Simulation summary

formula; system; functional; remark; result
elementary step TaI2(ads) + H(ads) → TaI(ads) + HI(ads) on the Al-terminated (110) surface of Al3Ta; -; r2SCAN+rVV10//rev-vdW-DF2; this method puts whole depositions too far uphill; reaction energy at infinite separation of the adsorbed species 2.03 eV
NH2⁻ formation from gaseous AlCl(NH2) by electron-induced ion-pair dissociation, leaving AlCl⁺; -; CCSD(T)//ωB97X-D3(BJ); not checked against measurements; reaction threshold energy from thermochemistry at 0 K 10.99 eV
bare NiSi(010), in the setting Pnma, whose b is the shortest axis; "Sn atom (in Cl2Sn; bonded to 2 Cl, and to Si of the surface) of reacted SnCl4 (split into Cl2Sn (on Ni and Si) and 2 × Cl (on Si)), coverage 0.89 per nm²"; RPBE ΔSCF on r2SCAN+rVV10 geometries; "not checked against measurements; the thin slab distorts; the surface is metastable, as it has a lower form; other products may be lower"; Sn 3d5/2 binding energy shift relative to Sn bonded to 4 Cl in gas-phase SnCl4, with the work function of the adsorbate-free surface added -4.52 eV
GaF3(01-12), fivefold site; reaction Ga* + F* + HNMe2(g) → Ga(NMe2)* + HF(g) at a top Ga atom (originally bonded to 5 F), surface area of 2.01 nm² per cell; RPBE//r2SCAN+rVV10; "not checked against measurements; a state may be metastable; a structure isn't fully relaxed; its electronic state is in doubt"; reaction energy of the ligand's uptake 1.83 eV
m-hafnium oxide; C in an interstitial position, charge -1, spin 1/2, about C1 symmetry, nucleus: Hf with 7 O at 2.11 to 2.31 Å and 1 C at 2.17 Å, 2.17 Å from the atom with the most spin; HSE06; "this charge is never the stable one; the isotropic part lacks core polarization"; "¹⁷⁷Hf principal hyperfine coupling constant (smallest in magnitude) 3.38 MHz; hafnium-177 hyperfine interaction tensor eigenvalue with the middle absolute value 3.99 MHz; largest-magnitude principal value of the ¹⁷⁷Hf hyperfine tensor 11.1 MHz"
rutile germanium dioxide; Ag substitutional on Ge, lowest-energy configuration for each charge state; r2SCAN; not checked against measurements; Ω_rel at q = 0 8.5 Å^3
InGaZnO4 with an amorphous structure; "Zn atom (neighbours O at 1.92, 1.94, 2.02 and 2.03 Å; nearest metal Ga at 3.06 Å; 2.67 Å from the defect) at interstitial H (charge +1; as a hydroxyl; nearest metals Zn at 2.5 Å, Zn at 2.5 Å, In at 2.6 Å, Zn at 2.7 Å and Ga at 3.1 Å)"; HSE06 on r2SCAN geometries; "such values missed their lab check; a learned potential made the glass; includes a lasting rearrangement of the glass"; "⁶⁷Zn quadrupole coupling C_Q (eQV_zz/h) 23.7 MHz; η_Q 0.57"
Ni at the Σ9 (221)[1-10] symmetric tilt grain boundary in fcc Cu; substituting for Cu 0.5 Å from the boundary plane, one solute atom per 0.77 nm²; r2SCAN; this method missed its lab check; impurity segregation energy with respect to the substitutional position in bulk Cu (negative = attractive) 0.10 eV
unterminated Ru(0001) versus AlN(0001) bearing three NH2 and one NH3 per four top-layer Al atoms (one on each atom); "initial uptake of bis(ethylcyclopentadienyl)ruthenium after the inhibitor trimethoxy(propyl)silane (100 Pa; a layer with a one-molecule gap in each cell wherever it stays), precursor pressure of 10 Pa"; transition-state theory on optB88-vdW//r2SCAN+rVV10 (no better than guessing on published processes); "r2SCAN+rVV10 missed its lab check on sticking probabilities; first steps on ideal surfaces, not a film's selectivity; this approach missed its lab check on selectivity; uptake on AlN may be too low"; "log10 of the ratio of the uptake rate on Ru(0001) to that on AlN at 150 °C 32.4; log10 of the ratio of the uptake rate on Ru(0001) to that on AlN at 250 °C 27.1; log10 of the ratio of the uptake rate on Ru(0001) to that on AlN at 350 °C 23.4"
(21-30) 180° domain wall decorated with an oxygen vacancy in wurtzite ZnO; IDB*, kink density 1 per 2.5 cells, wall displacement via kink migration, charge 0, wall coverage one defect per 89 Å²; r2SCAN+rVV10; not checked against measurements; "domain-wall binding energy of the defect (positive = bound) 0.102 eV; magnitude of the defect energy difference between the two domains 0.000 eV"
hafnon (hafnium silicate); N substitutional on O, charge +3, spin 1, about C1 symmetry, nucleus: O with 1 Si at 1.63 Å and 2 Hf at 2.14 to 2.26 Å, 2.5 Å from the atom with the most spin; HSE06; "this charge is never the stable one; a lower, rearranged state exists"; integrated p spin density inside the atomic PAW sphere 0.046 electrons
product complex of the gas-phase ligand exchange Si(CH3)3(N(CH3)2) + Zn(C2H5)2 → Si(CH2CH3)(CH3)2(N(CH3)2) + Zn(C2H5)(CH3); multiplicity: singlet; ωB97M-V//ωB97X-D3(BJ); not checked against measurements; relative enthalpy at 298 K (vs. separated reactants) -49.2 kJ/mol
first transition state in the aqueous oxidation of the Ge-Ge bond of GeH(OH)2-GeH3 (a cluster model of germanium) by HO2⁻; "3 further explicit waters, etchant at 1 mol/L, multistep oxidation; at this point: Ge-O forms"; B3LYP-D4/C-PCM; -; "d(Ge–Ge) for the bond to the leaving group 2.433 Å; imaginary-mode frequency ν_i (magnitude) 49 cm⁻¹; internuclear distance of the nascent Ge–O bond 2.613 Å; angle θ between the incipient bond and the bond to the leaving group (LG) 83 deg"
the reaction Ru(chd)(CO)* → Ru(CO)* + chd* on Al-terminated RuAl(100); chd: 1,3-cyclohexadiene; RPBE//rev-vdW-DF2; only an estimate, as no saddle converged; forward activation barrier from the adsorbed reactant 1.55 eV
clean Ru(0001) surface; "MoCl5 adsorbed on a full inhibitor layer of 3-hexyne (bound by hexyne → C6H9* + ½ H2; 3.2 per nm²), A = 1.57 nm² per cell"; r2SCAN+rVV10; "not checked against measurements; the adsorbed precursor is ionized, so this holds only at about one per cell"; adsorption energy for molecular (undissociated) adsorption, negative if favourable -1.66 eV
In-site Al in free-standing InSe single layer; -; HSE06; "the defect holds the carrier little better than the perfect sheet does; such values missed their lab check"; "E(2+/1+) - E_VBM -0.43 eV; E_CBM - E(2+/1+) 2.70 eV; (+2/+1) transition level referenced to vacuum -6.86 eV; E(1+/0) - E_VBM -0.16 eV; E_CBM - E(1+/0) 2.43 eV; (+1/0) transition level referenced to vacuum -6.60 eV"